When CaTi2N3 (P-3m1) is calculated with isotropic Eliashberg theory in PBEsol, the isotropic Eliashberg T_c is 7.2 K.

We ran isotropic Eliashberg theory in PBEsol on MgPt (P4/mmm) and found that its isotropic Eliashberg T_c is 0.0 K.